Calculated properties

Formula  Space group  Case  Method  Remark  Result
tetragonal Al$_4$CON$_2$  I$\bar{4}$2m, #121  negative charge carriers (e⁻)  HSE06+SOC  -  S (300 K, doping 1e+18 cm⁻³) -375 μV/K; S (300 K, doping 1e+19 cm⁻³) -187 μV/K; S (300 K, doping 1e+20 cm⁻³) -55 μV/K
orthorhombic Ca$_2$MgAs$_2$  Cmc2$_1$, #36  hole carriers  r²SCAN+SOC  -  largest ratio of power factor to scattering time at 600 K with a thermopower of at least 100 μV/K in magnitude 18 ×10¹⁰ W/(m K² s)
CuTa2O6  P-1  -  DFT-r2SCAN  -  r.m.s. amplitude of vibration of copper parallel to the a axis at 298 K 0.115 Å; Cu rms displacement from equilibrium along b, ⟨u_b²⟩^(1/2), at 298 K 0.070 Å; u$_{rms}$,∥c(Cu, 298 K) 0.067 Å; r.m.s. amplitude of vibration of tantalum parallel to the a axis at 298 K 0.055 Å; Ta rms displacement from equilibrium along b, ⟨u_b²⟩^(1/2), at 298 K 0.059 Å; u$_{rms}$,∥c(Ta, 298 K) 0.066 Å
orthorhombic RbCuO$_2$  Cmcm, #63  -  DFT-r2SCAN  -  static k value 6.1
hexagonal La$_3$AgGeTe$_7$  P6$_3$, #173  at 600 kelvin  r²SCAN+rVV10  -  a-axis lattice thermal conductivity of a single 100 nm grain 0.51 W/(m K); grain-interior phonon thermal conductivity parallel to b at 100 nm grain size 0.51 W/(m K); c-axis lattice thermal conductivity of a single 100 nm grain 0.55 W/(m K)
monoclinic BiIn$_3$S$_4$  Cc, #9  negative charge carriers (e⁻)  HSE06+SOC  -  S (900 K, doping 1e+18 cm⁻³) -482 μV/K; S (900 K, doping 1e+19 cm⁻³) -290 μV/K; S (900 K, doping 1e+20 cm⁻³) -125 μV/K
orthorhombic Gd$_7$LuO$_{12}$  I2$_1$2$_1$2$_1$, #24  at 300 kelvin  DFT-r2SCAN  -  a-axis lattice thermal conductivity of a single 100 nm grain 4.7 W/(m K); grain-interior phonon thermal conductivity parallel to b at 100 nm grain size 4.8 W/(m K); c-axis lattice thermal conductivity of a single 100 nm grain 4.6 W/(m K)
monoclinic GaSnF$_4$  C2/m, #12  hole carriers  r²SCAN+SOC  -  S (900 K, doping 1e+18 cm⁻³) 814 μV/K; S (900 K, doping 1e+19 cm⁻³) 616 μV/K; S (900 K, doping 1e+20 cm⁻³) 417 μV/K; S (900 K, doping 1e+21 cm⁻³) 218 μV/K
monoclinic BaPt$_2$P$_3$  P2$_1$/c, #14  -  DFT-r2SCAN  -  highest lattice vibrational frequency 494 cm⁻¹; mean vibrational frequency 220 cm⁻¹; Debye temperature from the mean phonon frequency 422 K; maximum phonon gap 30 cm⁻¹; zero-point energy (ZPE) 40.9 meV/atom; c$_v$ at 298 K 0.213 J/g·K
orthorhombic SrPd$_3$O$_6$  Cmmm, #65  -  DFT-r2SCAN  -  mean force-constant self-term for Sr 157 N/m; mean force-constant self-term for Pd 432 N/m; mean force-constant self-term for O 222 N/m
tetragonal Ag(XeF$_2$)$_2$(PF$_6$)  I4/mcm, #140  negative charge carriers (e⁻)  HSE06+SOC  -  largest ratio of power factor to scattering time at room temperature with a thermopower of at least 100 μV/K in magnitude 7.7 ×10¹⁰ W/(m K² s)
tetragonal ErAgTe$_2$  P$\bar{4}$2$_1$m, #113  -  r²SCAN+rVV10 and r²SCAN  -  square of the largest thickness-shear coupling factor k 2.0 %; maximum e$_{31}$,f of a clamped film 0.56 C/m2; maximum energy harvesting figure of merit 2.1 GPa
rhombohedral perovskite lanthanum chromite  -  -  r²SCAN+U  without LO-TO splitting  highest optical phonon frequency at Γ 744 cm⁻¹
potassium nitrate phase IV  -  -  DFT-r2SCAN  -  c$_v$ at 298 K 0.831 J/g·K
cubic sodium chlorate (NaClO$_3$)  P2$_1$3, #198  -  DFT-r2SCAN  signs depend on the cell's orientation  second harmonic generation (SHG) coefficient d$_{14}$ -0.31 pm/V
trigonal LaGeSbO$_6$  P312, #149  at 600 kelvin  DFT-r2SCAN  -  cubic-to-harmonic force ratio in percent at classical thermal displacements 19; four-phonon share of heat-carrying phonon scattering in per cent 9; coherence contribution to lattice thermal conductivity in percent 9